PBEsol+DMFT predicts that tetragonal Mo2B (uniaxial [001] strain of -0.5%) has a largest lasting moment of a d shell in the paramagnet of 0.112 μB, a largest instantaneous moment of a d shell of 1.736 μB and a mass enhancement of the quasiparticles of 1.100.

DFT-PBEsol predicts that NbCu6Al5 (Cmmm) (remark: doubtful: it relaxed to a cell whose proportions differ from the given one's by over 8%) has a formation energy of -0.16 eV per atom.

DFT-PBEsol predicts that MnAl (Pm-3m) (+1% biaxial strain in the (110) plane) has a density of states within about 0.2 eV of the Fermi level of 1.038 states/eV per atom, a mean Fermi velocity of 2.609 10⁵ m/s, a spin polarisation near the Fermi level of -81.07 %, a largest spin moment on one atom of 1.829 μB, an energy relative to the unstrained cell of 2.206 meV/atom and a mean in-plane stress, positive in tension of 2.760 GPa. In experiments on unstrained MnAl (τ, P4/mmm), the ordered moment is 1.94 μB (for Mn).

PBEsol+DMFT predicts that VFe2Pt2 (C2/m) has a largest lasting moment of a d shell in the paramagnet of 1.701 μB, a largest instantaneous moment of a d shell of 2.359 μB and a mass enhancement of the quasiparticles of 2.914.

DFT-PBEsol gives RbNaLiNiO2 (I-4m2) (using the KNaLiNiO2 cell parameters) a calculated band gap of 0.00 eV.

rev-vdW-DF2 gives InBN2 (P-6m2) (using the GaBN2 cell parameters) a density of states within about 0.2 eV of the Fermi level of 0.202 states/eV per atom and a mean Fermi velocity of 3.990 10⁵ m/s.

hybrid DFT (HSE06) predicts that In3Ga4SbAs6 (R3m) (+2% biaxial strain parallel to (0001)) has a calculated smallest direct gap of 0.171 eV.

SCAN gives CuMnO2 (R-3m) a net magnetic moment of 1.00 μB per atom.

DFT (LDA) predicts that Pd4Ag5 (C2/m) has a reflectance at 589 nm of 60.75 %, a refractive index at 589 nm of 2.423, an extinction coefficient at 589 nm of 3.602, a refractive index at 193 nm of 1.038 and an extinction coefficient at 193 nm of 1.358.

PBEsol+SOC gives HfCo2Ga (Fm-3m) a net magnetic moment of 0.24 μB per atom. When it is measured, the saturation moment per atom is 0.135 μB (L2_1).

DFT-PBEsol gives FeCo2Ni2 (R3m) a net magnetic moment of 1.38 μB per atom.

SG4 gives Y3Si (R-3m) a calculated band gap of 0.00 eV.

DFT-PBEsol predicts that CuAl3P2Te2 (P-4m2) (remark: doubtful) has a hole mass (harmonic mean over directions) of 0.350 m_e.

HSEsol gives LuSeH (P-6m2) an onset of strong absorption (10 per μm) of 3.701 eV, a reflectance at 589 nm of 25.07 %, a refractive index at 589 nm of 3.005, an extinction coefficient at 589 nm of 0.000, a refractive index at 193 nm of 2.541 and an extinction coefficient at 193 nm of 2.483.

r2SCAN+rVV10 predicts that Zr2WTiTe8 (C2/m) (-4.5% biaxial strain parallel to (100)) has a volume of 26.8 Å³ per atom.

SevenNet-l3i5 (machine-learned potential) predicts that ScIn2AlN4 (P4/mmm) has a shear modulus (Hill average) of 97.15 GPa, a Young's modulus (Hill average) of 248.4 GPa, an elastic constant C11 of 302.9 GPa, an elastic constant C12 of 129.0 GPa, an elastic constant C13 of 130.0 GPa and an elastic constant C33 of 300.2 GPa.

PET-OMat-S (machine-learned potential) predicts that MgZn5Se2Te4 (P3m1) has a bulk modulus of 43 GPa.

DFT (r2SCAN) gives Ta2NbMo3 (I4/mmm) (ordering with I4/mmm symmetry, 56% of pairs unlike) a calculated band gap of 0.00 eV.

HSE06+BSE gives SeOF2 (Pca21) a binding energy of the lowest direct exciton of 2.081 eV, an energy of the lowest bright exciton of 3.579 eV and a refractive index at 589 nm with excitons of 1.751.

DFT-PBEsol predicts that Y2CoPt (P4/mmm) (on the lattice of Y2CoNi) has a net magnetic moment of 0.09 μB per atom.

HLE17 gives MgMn2O8 (P-3m1) a calculated band gap of 1.60 eV.

DFT-PBEsol predicts that GeSc2S4 (F222) (remark: doubtful: it relaxed to a cell whose proportions differ from the given one's by over 8%) has a volume of 19.9 Å³ per atom.

DFT (r2SCAN) predicts that CsSrBi (P4/nmm) (3 GPa) has a hole mass (harmonic mean over directions) of 0.784 m_e and a median energy of the optical transitions of 3.793 eV.

PET-MAD-S 1.6 (machine-learned potential) predicts that SrAg2GeS3Se (P21) has a formation energy of -0.88 eV per atom.